{"formula": "Ca1 Cu2 Ge2 Y1", "sg": "P-3m1, trigonal", "xc": "HSE06", "density of electronic states g(E) within roughly 0.2 eV on either side of the Fermi level [states/eV per atom]": 0.334}
{"formula": "Ir1 Mg1 Sc2", "case": "slab model of the (110) surface, film thickness ~9 Å, plane indexed on the ordered lattice, Co replacing the outermost Ir atoms", "xc": "optB86b-vdW", "density of electronic states g(E) within roughly 0.2 eV on either side of the Fermi level [states/eV per atom]": 0.843}
{"formula": "Ca2 Mg1 Pd2(100) surface", "sg": "Immm, orthorhombic", "case": "6.5 Å thick film", "xc": "mBEEF", "density of electronic states g(E) within roughly 0.2 eV on either side of the Fermi level [states/eV per atom]": 0.440}
{"formula": "Mg3Si2", "sg": "P43212", "case": "(100) surface, 10.4 Å film", "xc": "HSE06", "density of electronic states g(E) within roughly 0.2 eV on either side of the Fermi level [states/eV per atom]": 0.151}
{"formula": "Ti6CoCu", "sg": "I4/mmm", "case": "(100) surface, 4.2 Å film", "xc": "LDA", "density of electronic states g(E) within roughly 0.2 eV on either side of the Fermi level [states/eV per atom]": 1.294}
{"formula": "Al3 Pd1(100) surface", "sg": "Pnma, orthorhombic", "case": "16.8 Å thick film", "xc": "r²SCAN+D3(BJ)", "density of electronic states g(E) within roughly 0.2 eV on either side of the Fermi level [states/eV per atom]": 0.311}
{"formula": "ordered NbW0.8Mo0.2(101) surface", "sg": "P4/mmm, tetragonal", "case": "6.3 Å thick film", "xc": "PBEsol", "density of electronic states g(E) within roughly 0.2 eV on either side of the Fermi level [states/eV per atom]": 1.039}
{"formula": "Hf3 Pd1 Ru2(101) surface", "sg": "P4/mmm, tetragonal", "case": "12.1 Å thick film", "xc": "rev-vdW-DF2", "density of electronic states g(E) within roughly 0.2 eV on either side of the Fermi level [states/eV per atom]": 0.686}